formula	space group	case	theory	result	measured
CuNi2Co3	P-3m1, trigonal	Fe-for-Co substitution (next to 9 Co and 3 Ni), 16.7% Fe	WC	DOS within ~0.4 eV of EF 1.028 states/eV per atom; electron spin polarization in an energy window around EF -56.62 %; net magnetic moment of the simulation cell (spin only) 12.91 μ_B; maximum local spin moment 2.530 μ_B	-
NbBiSn2O6	R3, rhombohedral	sheet, 1 layer	rev-vdW-DF2	VBM depth below vacuum 5.70 eV	-
Ga3AlIn4P8	P3m1, trigonal	-	MACE-MPA-0 (machine-learned potential)	E_f -0.33 eV/atom	-
rock-salt SnTe (001) surface	Fm-3m, cubic	15.7 Å film	LDA+SOC	calculated energy band gap 0.00 eV	bulk SnTe (NaCl type, Fm-3m): band gap = 0.18 eV (300 K)
SiC	Ama2, orthorhombic	-	PET-OMat-S (machine-learned potential)	E_f 0.70 eV/atom	SiC (phase not stated): formation enthalpy = -65.3 kJ/mol, or -0.338 eV/atom (298 K)
VTl3Se4	I-43m, cubic	P-for-Se substitution, 1 in 16	MACE-MPA-0 (machine-learned potential)	substitution energy 1.85 eV	-
ReSTe (110) surface	F-43m, cubic	8.8 Å film	LAK	electron work function 4.75 eV	-
W6C5 (110) surface	C2/m, monoclinic	8.7 Å film	PET-MAD-S 1.6 (machine-learned potential)	E_surf 2.36 J/m2	-